DFT results

With PET-MAD-S 1.6 (machine-learned potential), we obtain for trigonal InAl$_{2}$ (P$\bar{3}$m1) a compression modulus of 66 GPa.